{"compound": "TlFe(CO₃)(SeO₃)", "space_group": "P1, No. 1", "system": "(01-1) surface", "method": "r²SCAN+U+rVV10", "surface energy [J/m2]": 0.2}
{"compound": "Ca₆Cd₂As₂S₅", "space_group": "R-3m, No. 166", "system": "(10-17) surface", "method": "r²SCAN+rVV10", "remark": "perhaps lowered by a distortion", "surface energy [J/m2]": 0.9}
{"compound": "VNiSi", "space_group": "P-62m, No. 189", "system": "without spin polarization", "method": "r2SCAN", "volume [Å³/atom]": 12}
{"compound": "TaSbO4F2", "space_group": "C2", "method": "HSE06", "theoretical band gap [eV]": 4.6}
{"compound": "Cd₃Hf₅O₁₃", "space_group": "R-3, No. 148", "method": "r2SCAN", "shear modulus [GPa]": 67, "Young's modulus [GPa]": 178}
{"compound": "MgSb₂S₄", "space_group": "Pnma, No. 62", "method": "r2SCAN", "magnetic moment [μB/atom]": 0.0}
{"compound": "YPtSbO₆", "space_group": "P-31c, No. 163", "method": "r2SCAN", "volume [Å³/atom]": 13}
{"compound": "Li₇Ag₃₂AuF₄₀", "space_group": "P4, No. 75", "method": "HSE06", "theoretical band gap [eV]": 0.0}
{"compound": "Zn₂Hf₅N₄", "space_group": "P6₃/mmc, No. 194", "method": "r2SCAN", "density [g/cm³]": 12.21, "cohesive energy [eV/atom]": 6.32, "states at Fermi level [per eV per atom]": 0.28}
{"compound": "Pb₂TeO₆", "space_group": "P312, No. 149", "method": "the study of doping limits (r²SCAN, against HSE06's band edges)", "p-type doping limit above the valence-band top [eV]": 0.74, "n-type doping limit below the conduction-band bottom [eV]": 0.33}
{"compound": "EuMg₃Mo₆O₁₆", "space_group": "Pm, No. 6", "method": "r²SCAN+U", "density [g/cm³]": 5.74, "energy above competing phases [meV/atom]": 124}
{"compound": "cubic BAs", "space_group": "F-43m", "lab value": "density = 5.22 g/cm³", "method": "r2SCAN", "density [g/cm³]": 5.19, "energy above competing phases [meV/atom]": 22, "cohesive energy [eV/atom]": 4.61}
{"compound": "ScCo2P2", "space_group": "I4/mmm", "system": "(001) surface", "method": "r2SCAN", "surface energy [J/m2]": 1.5}
{"compound": "Sr₅PtBi₃", "space_group": "P6₃/mcm, No. 193", "method": "r²SCAN+rVV10", "remark": "the magnetic order is undecided", "largest atomic moment [μB]": 0.04, "magnetisation [T]": 0.01, "size of the spin polarisation at Fermi level [%]": 23, "lead of parallel spins over the best other order [meV per magnetic atom]": 0.0}
{"compound": "LiWO₃", "space_group": "P-1, No. 2", "system": "H interstitial defect", "method": "r²SCAN, against HSE06's band edges", "defect's donor level, below the conduction-band bottom [eV]": 0.89, "defect's deepest level, from the nearer band edge [eV]": 0.89, "formation energy of interstitial H⁺ at the valence-band top [eV]": -0.26}
{"compound": "Hf₁₂O₂₃", "space_group": "P1, No. 1", "system": "neutral Hf vacancy, Hf-rich limit", "method": "r2SCAN", "formation energy [eV]": 4.0}
{"compound": "Na₂CuSbSe₄", "space_group": "I-4, No. 82", "system": "(100) surface", "method": "r2SCAN", "surface energy [J/m2]": 0.2}
{"compound": "CsSc4Zr3N8", "space_group": "P-6m2", "method": "r²SCAN+rVV10", "density [g/cm³]": 5.62, "cohesive energy [eV/atom]": 6.55}
{"compound": "PbThCl6", "space_group": "P-31c", "method": "r²SCAN+rVV10", "magnetic moment [μB/atom]": 0.0}
{"compound": "LaY₂W₂N₇", "space_group": "Cmc2₁, No. 36", "method": "r2SCAN", "magnetic moment [μB/atom]": 0.0}
{"compound": "Ru3Al2Ge2", "space_group": "I4/mmm", "method": "r2SCAN", "bulk modulus [GPa]": 201}
{"compound": "LuNb₄O₈", "space_group": "P-6m2, No. 187", "method": "r2SCAN", "density [g/cm³]": 6.64, "energy above competing phases [meV/atom]": 67, "cohesive energy [eV/atom]": 6.90, "states at Fermi level [per eV per atom]": 0.16}
{"compound": "Ir₃PdSi₂", "space_group": "P-4m2, No. 115", "system": "(110) surface", "method": "r2SCAN", "surface energy [J/m2]": 2.2}
{"compound": "RhIrGe₂", "space_group": "Pmn2₁, No. 31", "method": "r2SCAN", "bulk modulus [GPa]": 176}